DFT results

formula & system & theory & Bader charge of O (ground state) [e] & change in the Bader charge of O (from the perfect crystal) [e] \\
\hline
C-type Sc2O3 & defect pair of interstitial hydrogen and interstitial hydrogen, charge 0, atom: O with 4 Sc at 2.07 to 2.17 Å, 2.2 Å from the defect & DFT-r2SCAN & -1.37 & 0.01 \\